{"compound": "TiCoPtAl", "space_group": "No. 51", "system": "ε_[010] = +0.75%, uniaxial", "method": "DFT (r2SCAN)", "distance from Pt to its farthest first-shell neighbor [Å]": 2.860, "average transverse strain [%]": -0.296}
{"compound": "B19 TiPt", "space_group": "No. 51", "system": "ε_[010] = +1.5%, uniaxial", "method": "DFT (r2SCAN)", "distance from Pt to its farthest first-shell neighbor [Å]": 2.930, "average transverse strain [%]": -0.356}
{"compound": "Mn2FePtNi8", "space_group": "No. 8", "system": "biaxially strained by -1.6% in the (100) plane", "method": "DFT (PBEsol)", "distance from Pt to its farthest first-shell neighbor [Å]": 2.543, "strain perpendicular to the (100) plane [%]": 1.204}
{"compound": "PtCuF4", "space_group": "No. 71", "system": "ε_[100] = -1.5%, uniaxial", "method": "DFT (r2SCAN)", "distance from Pt to its farthest first-shell neighbor [Å]": 1.988, "average transverse strain [%]": 0.330}
{"compound": "Hf3PtS2Se6", "space_group": "No. 10", "system": "ε_[010] = +0.5%, uniaxial", "method": "HSE06+D3", "distance from Pt to its farthest first-shell neighbor [Å]": 2.554, "average transverse strain [%]": -0.093}
{"compound": "Ca2PtRhSi2", "space_group": "No. 11", "system": "biaxially strained by +1.5% in the (001) plane", "method": "DFT (r2SCAN)", "distance from Pt to its farthest first-shell neighbor [Å]": 3.200, "strain perpendicular to the (001) plane [%]": -0.992}
{"compound": "IrPt5", "space_group": "No. 12", "system": "under an applied pressure of 12 GPa", "method": "DFT (r2SCAN)", "distance from Pt to its farthest first-shell neighbor [Å]": 2.785, "relative volume change [%]": -3.716}
{"compound": "Mo3Pt5", "space_group": "No. 25", "system": "ε_[100] = +1.2%, uniaxial", "method": "DFT (r2SCAN)", "distance from Pt to its farthest first-shell neighbor [Å]": 2.932, "average transverse strain [%]": -0.437}
{"compound": "NpPt", "space_group": "No. 63", "system": "biaxially strained by +3% in the (001) plane", "method": "DFT (PBEsol)", "distance from Pt to its farthest first-shell neighbor [Å]": 3.174, "strain perpendicular to the (001) plane [%]": -4.400}